First-principles data

ReWSe4 (P-6m2, hexagonal) by rev-vdW-DF2 => average DOS within approximately ±0.2 eV of the Fermi level 0.628 states/eV per atom
LaLuAl2O6 (R32) by MACE-MPA-0 (machine-learned potential) => V/N 10.6 Å³ per atom
In8SeSTe6 (Cmm2) by PET-OMat-S (machine-learned potential) => V/N 32.5 Å³ per atom
SnZnCu2Se4 (I-42m, tetragonal), -1.2% (001) biaxial strain by PBE => strain energy per atom 1.500 meV per atom, average in-plane normal stress (+ tensile, − compressive) -0.818 GPa
GeSiSb2Cl2 (Pmm2), on the lattice of GeSiAs2Cl2 by r²SCAN+D3(BJ) => theoretical electronic band gap 0.00 eV
LuYSe2F2 (R-3m, rhombohedral), +1.6% biaxial (0001) strain at constant perpendicular cell length by PBE (remark: without LO-TO splitting) => highest phonon wavenumber at q = 0 (without LO–TO splitting) 404 cm-1
Sn2SeS (P4/mmm) by PBE => heat of formation -0.41 eV per atom
MoWS2Se2 (P-6m2, hexagonal) by GFN1-xTB (tight binding) (remark: doubtful: it relaxed to a cell whose proportions differ from the given one's by over 8%) => V/N 18.2 Å³ per atom